With r2SCAN meta-GGA, we obtain for the (110) surface plane of B2 RuSc (d<sub>slab</sub> = 13.6 Å) (remark: doubtful: it includes the strain energy of another functional's geometry) a surface energy σ of 2.03 J/m2.

Calculations on a (101) film of Hg (thickness: approx. 12 Å) with DFT (PBEsol) yield a near-Fermi-level density of states (DOS, window half-width ≈ 0.2 eV) of 0.235 states/eV per atom.

Calculations on the (110) surface plane of TiHf<sub>2</sub>C<sub>2</sub>O (I4/mmm, tetragonal) (d<sub>slab</sub> = 9.1 Å) with MACE-MPA-0 (machine-learned potential) yield a surface energy σ of 1.75 J/m2.

With PBEsol+D3(BJ), we obtain for a sheet of BiSb<sub>3</sub>Se<sub>6</sub> an ionization potential of 5.66 eV.

With revPBE, we obtain for Zr<sub>2</sub>HfN<sub>4</sub> (Imma, orthorhombic) (remark: doubtful) a hole eff. mass (directional harmonic avg.) of 0.631 m_0.

With PBEsol+D3(BJ), we obtain for a neutral P<sub>Br</sub> center in Zn<sub>2</sub>PBr (R3m, rhombohedral) (28-atom simulation cell, with respect to the elemental phases) (remark: doubtful: it includes the strain energy of another functional's geometry) a formation energy of 1.49 eV.

Calculations on an In<sub>Pb</sub> center in PbLi<sub>3</sub> (Fm-3m, cubic) (1 out of 8) with DFT (PBEsol) (remark: doubtful) yield a ΔE<sub>sub</sub> of 0.29 eV.

Calculations on the (010) surface plane of Al<sub>3</sub>PAsSb (Imm2, orthorhombic) (d<sub>slab</sub> = 6.2 Å) with MACE-MPA-0 (machine-learned potential) yield a surface energy σ of 0.59 J/m2.

With DFT (PBE), we obtain for the (010) surface plane of Al<sub>2</sub>Pt<sub>2</sub>Co (Imm2, orthorhombic) (d<sub>slab</sub> = 7.4 Å) a surface energy σ of 1.69 J/m2.

Calculations on a sheet of WSSe (P-3m1, trigonal) (number of layers: 3) with PET-OMat-S+D3(BJ) (machine-learned potential) yield a cleaving energy of 0.57 J/m2.

With DFT (PBEsol), we obtain for the (100) surface plane of ordered CoGe<sub>0.5</sub>Si<sub>0.5</sub> (P2<sub>1</sub>, monoclinic) (d<sub>slab</sub> = 13.4 Å) a WF of 4.59 eV.

Calculations on the (11-20) surface plane of TaP (P-6m2, hexagonal) (d<sub>slab</sub> = 16.4 Å) with DFT (PBE) (remark: doubtful: it includes the strain energy of another functional's geometry) yield a surface energy σ of 2.60 J/m2.

Calculations on Re<sub>3</sub>N (P-6m2, hexagonal) with r2SCAN meta-GGA yield a near-Fermi-level density of states (DOS, window half-width ≈ 0.2 eV) of 0.434 states/eV per atom and a mean Fermi velocity ⟨v<sub>F</sub>⟩ of 6.136 10⁵ m/s.

Calculations on the (110) surface plane of α-Fe (d<sub>slab</sub> = 11.8 Å) with r2SCAN meta-GGA yield a WF of 5.02 eV. Experiment gives the (110) surface of Fe (Im-3m) a work function of 5.05 eV (bcc, single crystal, (110) face).

Calculations on LiBiBr4 (C2/m) with PET-OMAD-S+D3(BJ) (machine-learned potential) yield a cell volume per atom of 27.2 Å³ per atom.

Calculations on the (101) surface plane of InKTe<sub>2</sub> (I4/mcm, tetragonal) (d<sub>slab</sub> = 11.3 Å) with HSE06@PBE yield a calculated band gap of 1.97 eV.

Calculations on CSi<sub>7</sub> (Pm, monoclinic) with DFT (PBE) yield a unit-cell edge length a of 7.392 angstrom, a lattice constant b of 3.668 angstrom, a cell length c of 10.96 angstrom, a calculated density of 2.473 g/cm^3, a mean nearest-neighbor separation of 2.168 angstrom and a lattice angle β of the conventional cell of 109.5 degrees.

With PET-OMAD-S (machine-learned potential), we obtain for TiHf<sub>2</sub>N<sub>3</sub> (I4/mmm, tetragonal) a cell volume per atom of 10.8 Å³ per atom.

Calculations on ZnSn<sub>2</sub>O<sub>3</sub> (P2<sub>1</sub>/m, monoclinic) with PBE+D3(BJ) yield a unit-cell edge length a of 5.983 angstrom, a lattice constant b of 4.018 angstrom, a cell length c of 8.687 angstrom, a calculated density of 5.638 g/cm^3, a mean nearest-neighbor separation of 2.112 angstrom and a lattice angle β of the conventional cell of 98.38 degrees.

Calculations on ScZrRu3Ni3 (P-4m2) with RPBE (remark: doubtful: it includes the strain energy of another functional's geometry) yield a formation enthalpy of -0.21 eV/atom.

With DFT (PBE), we obtain for a neutral v<sub>Ge</sub> center in ZnGeP<sub>2</sub> (P-4m2, tetragonal) (32-atom simulation cell, with respect to the elemental phases) (remark: doubtful: it includes the strain energy of another functional's geometry) a formation energy of 3.56 eV.

With PET-OMat-S (machine-learned potential), we obtain for a Sb<sub>Ge</sub> center in ordered CdZnSi<sub>0.5</sub>Ge<sub>0.5</sub>S<sub>4</sub> (C2/m, monoclinic) (1 out of 4) a ΔE<sub>sub</sub> of 0.18 eV.

Calculations on the (010) surface plane of Zn<sub>2</sub>MgO<sub>3</sub> (Cmc2<sub>1</sub>, orthorhombic) (d<sub>slab</sub> = 17.0 Å) with DFT (PBE) yield a surface energy σ of 0.88 J/m2.

Calculations on a Ga<sub>Fe</sub> center in a sheet of FeI<sub>2</sub> (+0.5% in-plane biaxial strain, 25% Ga doping) with WC (remark: not the ground state; doubtful: the average over energy may be far from the value at the Fermi level itself, and can even change the other way) yield a near-Fermi-level density of states (DOS, window half-width ≈ 0.4 eV) of 0.835 states/eV per atom.

With HSE06@PBE, we obtain for a sheet of 2H-WTe<sub>2</sub> (P6<sub>3</sub>/mmc, hexagonal) (number of layers: 2) an ionization potential of 4.65 eV.

Calculations on the (001) surface plane of ordered Hf<sub>0.2</sub>Zr<sub>0.8</sub>N (I4/m, tetragonal) (d<sub>slab</sub> = 9.1 Å) with DFT (PBEsol) yield a surface energy σ of 1.71 J/m2.

Calculations on a sheet of ZrSn2S6 (C2/m) (1 layer) with HSE06@PBE yield a conduction band minimum below the vacuum level of 5.29 eV.

With DFT (PBEsol), we obtain for ordered InP<sub>0.5</sub>Sb<sub>0.5</sub> (R3m, rhombohedral) a cell volume per atom of 29.7 Å³ per atom.

With r2SCAN meta-GGA, we obtain for a sheet of ordered WSe<sub>1.5</sub>S<sub>0.5</sub> (Cm, monoclinic) (number of layers: 2) (remark: doubtful) an ionization potential of 5.45 eV.

Calculations on the (11-20) surface plane of SnZnAsSb (R3m, rhombohedral) (d<sub>slab</sub> = 8.5 Å) with r2SCAN meta-GGA yield a surface energy σ of 0.54 J/m2.

Calculations on a (111) film of Pt<sub>3</sub>Sc (thickness ~9 Å, La replacing the outermost Sc atoms) with DFT (PBE) yield a WF of 3.06 eV.

Calculations on the (100) surface of Ti4CN (C2/m) (13.4 Å film) with DFT (PBE) yield a mean nearest-neighbor separation of 2.072 angstrom, a vertical distance between the film's topmost and bottommost nuclei of 11.46 angstrom and a shortest nearest-neighbor distance of 2.024 angstrom.